First-principles data

Ta2Rh2In, (001) film, about 8 Å thick (on the ordered crystal's own axes); DFT-LDA; work function 3.99 eV
Al4Zr2C5 in R-3m; HSE; density of states within about 0.4 eV of the Fermi level 0.111 states/eV per atom
Ti3Se4 in No. 12, (110) facet, 6.7 Å film; r²SCAN; density of states within about 0.2 eV of the Fermi level 0.769 states/eV per atom
Cu2MgO4 in No. 74; r²SCAN+rVV10 (remark: doubtful); density of states within about 0.4 eV of the Fermi level 0.462 states/eV per atom; largest spin moment on one atom 0.677 μB
tungstic oxide in No. 129, Ti dopant on a W site, 1 in 8; HSE; theoretical widest gap near the Fermi level 2.080 eV; theoretical gap between filled and empty levels 0.000 eV [experiment: undoped WO3 (monoclinic, P21/c): band gap = 2.8 eV]
BiYSb4O8BrCl in No. 107; DD-RSH-CAM; theoretical band gap 1.84 eV
Mo3TaSe7Te in No. 1, Sb dopant on a Se site (site 1 of 7), 1 in 14; GAM (remark: doubtful: it includes the strain energy of another functional's geometry); substitution energy 1.68 eV
Ag2PdSc3 in No. 123, neutral vacant Sc site (14-fold site), 24-atom cell, from the pure elements; HSE (remark: doubtful: it includes the strain energy of another functional's geometry); defect formation energy 2.05 eV